Calculated properties

crystal, symmetry, case, functional, remark, result
N substituting for one Al atom at a depth of 2.1 Å in Al/Ru-terminated RuAl(110), -, relaxed N position: off-site, rev-vdW-DF2, "metastable, as a structure with a displaced host atom lies over 1 eV lower", height of N above the clean surface's top atoms -2.16 Å; displacement of N from the lattice site 1.32 Å; distance from N to the nearest Ru 1.88 Å; distance from N to the nearest Al 1.97 Å; Bader charge of N -1.16 e; largest displacement of a host atom 0.40 Å
YPd2Sn, Fm-3m, r2SCAN structure, r2SCAN, the lattice has imaginary phonons at 295 K in one or more functionals, ballistic conductance per area (across the (001) plane) 0.506 ×10¹⁵ S/m²; ballistic conductance per area (across the (110) plane) 0.527 ×10¹⁵ S/m²; ballistic conductance per area (across the (111) plane) 0.539 ×10¹⁵ S/m²